- V2Co [I4/mcm]: PET-OMat-S (machine-learned potential) lowest optical phonon at the zone centre (negative if imaginary) 159.3 cm⁻¹
- Cd2Hg2ZnSe5 [Imm2]: PET-OMat-S (machine-learned potential) lowest optical phonon at the zone centre (negative if imaginary) 20.74 cm⁻¹, mean lattice thermal conductivity at 300 K 1.232 W/(m K), mean lattice thermal conductivity at 300 K with a single isotope of each element 1.240 W/(m K)
- cubic Li-Ti-Cu compound LiTiCu4 [F-43m]: HSE lowest optical phonon at the zone centre (negative if imaginary) 72.84 cm⁻¹
- ThCr2Si2-type SrCo2Si2, (001) biaxial strain, ε = -1%: r²SCAN lowest optical phonon at the zone centre (negative if imaginary) 154.1 cm⁻¹
- ZrNbAlC [P-3m1]: SevenNet-0 (machine-learned potential) lowest optical phonon at the zone centre (negative if imaginary) 51.76 cm⁻¹
- monoclinic CaGe3S4 [Pm], +2.4% biaxial strain in (010), no Poisson relaxation: rVV10 lowest optical phonon at the zone centre (negative if imaginary) 37.51 cm⁻¹
- delafossite CuInO2 [R-3m], -0.75% uniaxial strain along [11-20]: HISS lowest optical phonon at the zone centre (negative if imaginary) 128.5 cm⁻¹
- tetragonal La4Pd3O8 (lanthanum palladium oxide) [I4/mmm]: MACE-MPA-0 (machine-learned potential) lowest optical phonon at the zone centre (negative if imaginary) -48.20 cm⁻¹